Simulation summary

crystal & case & method & remark & E(0/-2) − E$_{V}$, with E$_{V}$ of amorphous HfO$_{2}$ [eV] \\
\hline
O_i near the a-HfO$_{2}$/a-SiO$_{2}$ interface & on the amorphous HfO$_{2}$ side of interface 1 at 1.3 Å, 3 Hf neighbours in the +1 state and 1 Hf + 1 Si in the -2 state & TASK & one site in one model; the glass itself may hold the carrier; includes a wider rearrangement of the stack; the defect moves or rebonds away from this site; not converged with the cell's size; its depth differs with its charge; the same calculation in HSE06 missed its lab check & 0.87 \\